| Formula | Space group | Case | Method | Result |
|---|---|---|---|---|
| Rb2AgCl3(101) slab | Pnma, No. 62 | Rb-terminated, with Cl, Cl and Cl beneath | r2SCAN+rVV10 | outward shift δz of outer Rb atoms with respect to mid-slab -0.33 Å |
| PtSbS(110) slab | P213, No. 198 | S-terminated, with Pt2SbS beneath | r2SCAN | surface energy σ 0.7 J/m² |